Simulation summary

We ran r2SCAN meta-GGA on W incorporated on the In sublattice (W_{In}) in B1 InSe (on 1 of 16 sublattice sites) and found that its electronic DOS in a window of about ±0.4 eV centered on the Fermi energy is 0.368 states/eV per atom.
When LaCu2GaSn (P4/nmm) is calculated with GGA-PBEsol, the electronic DOS in a window of about ±0.4 eV centered on the Fermi energy is 0.446 states/eV per atom.
When orthorhombic CaRhZn₂ (Cmcm) is calculated with OFR2, the electronic DOS in a window of about ±0.4 eV centered on the Fermi energy is 0.439 states/eV per atom.
We ran r²SCAN+SOC on La incorporated on the Y sublattice (La_{Y}) (next to 8 Mg and 6 Y) in tetragonal SrMg₅Y₄ (P4/mmm) (on 1 of 16 sublattice sites) and found that its electronic DOS in a window of about ±0.4 eV centered on the Fermi energy is 0.936 states/eV per atom.
We ran HSE06 hybrid DFT on a neutral Ga monovacancy (V_{Ga}) (6-fold site) in cubic CuGa₅O₈ (F4̄3m) (28-atom simulation cell) and found that its electronic DOS in a window of about ±0.4 eV centered on the Fermi energy is 0.008 states/eV per atom, its cell spin magnetic moment is 3 μB and its largest local spin magnetic moment μ_spin is 0.928 μB.
We ran r2SCAN meta-GGA on monoclinic NiPdPt₆Ge₄ (Pm) and found that its electronic DOS in a window of about ±0.4 eV centered on the Fermi energy is 0.248 states/eV per atom, its G_VRH is 24.44 GPa, its Hill-averaged Young's modulus is 70.05 GPa, its ΔE_mix vs. Pmc21 PdPt₃Ge₂ and Pmc21 NiPt₃Ge₂ is 3.418 meV atom⁻¹, its Poisson's ratio from the Hill-averaged bulk and shear moduli is 0.433 and its longitudinal wave speed cL in a polycrystal is 3.752 km s⁻¹.
We ran r2SCAN meta-GGA on a neutral vanadium antisite on the Ir site (next to 8 Ir, 2 Rh and 2 V) in tetragonal VIr₆Rh (P4/mmm) (32-atom simulation cell) and found that its electronic DOS in a window of about ±0.4 eV centered on the Fermi energy is 0.848 states/eV per atom.
When a neutral Ge-on-Ca antisite (8-fold site) in Ca4Ag3Ge (R-3m) (32-atom cell) is calculated with HSE06 hybrid DFT, the electronic DOS in a window of about ±0.4 eV centered on the Fermi energy is 0.322 states/eV per atom.